Computed values

1. Sn2Ge7Si3 in No. 8: vdW-DF3-opt2 (remark: doubtful: it includes the strain energy of another functional's geometry) formation energy per atom 0.10 eV per atom
2. ZrNiSi in No. 62: MS-PBEl (remark: doubtful: it includes the strain energy of another functional's geometry) formation energy per atom -0.90 eV per atom
3. HfZrTiS6 in No. 8, two-dimensional structure, 1-layer slab: r²SCAN+D3(BJ) formation energy per atom -1.69 eV per atom
4. WMoSSe3 in P21/m: TM (remark: doubtful: it includes the strain energy of another functional's geometry) formation energy per atom -0.74 eV per atom
5. Li4Ga4S4TeSe3 in No. 1: PET-OMat-S (machine-learned potential) formation energy per atom -0.93 eV per atom
6. Mg2Ga2AlVS6Se2 in No. 8: MACE-MPA-0 (machine-learned potential) formation energy per atom -0.90 eV per atom
7. Ga2Al2B3As7 in I-4m2: PET-OMat-S (machine-learned potential) formation energy per atom -0.05 eV per atom
8. RuCu3Ni5 in No. 44: r2SCAN formation energy per atom 0.11 eV per atom